Computed values

GGA-PBEsol gives HfBaTe<sub>3</sub> (space group No. 62) a compression modulus of 47 GPa.
r²SCAN predicts that cubic ZrOS has a compression modulus of 143 GPa.